{"formula": "OH-terminated m-HfO2(-111) (terminal OH: 2.3 nm⁻², bridging OH: 2.3 nm⁻²)", "case": "surface O atom (bonded to 3 Hf, and to Ge of the adsorbate; 1.3 Å below the adsorbate-free surface's top heavy atom) beside reacted GeCl4 (split into Cl3Ge (on Hf and O) and Cl (on Hf)), θ = 0.76 nm⁻²", "xc": "PBEsol ΔSCF on r2SCAN+rVV10 geometries", "remark": "its lab check passed, but had no case like this; other products may be lower", "core-level O 1s binding energy (from the vacuum level of the adsorbate-free surface, calibrated to one measured line) [eV]": 535.24, "core-level O 1s binding-energy shift (relative to the substrate's own line) [eV]": -0.11}
{"formula": "a-SiO2 (4.1 F/nm²)", "case": "surface O atom (bonded to 2 Si, and to Hf of the adsorbate; 0.5 Å below the adsorbate-free surface's top heavy atom) beside intact adsorbed HfCp(NMe2)3, θ = 0.69 nm⁻²", "xc": "r2SCAN ΔSCF on r2SCAN+rVV10 geometries", "remark": "its lab check passed, but had no case like this; one small patch, and a learned potential made the glass; the surface is metastable, as it has a lower form", "core-level O 1s binding energy (from the vacuum level of the adsorbate-free surface, calibrated to one measured line) [eV]": 538.06, "core-level O 1s binding-energy shift (relative to the substrate's own line) [eV]": -0.74, "initial-state part of the O 1s shift (relative to the substrate's own line) [eV]": -0.21, "final-state (screening) part of the O 1s shift (relative to the substrate's own line) [eV]": -0.53}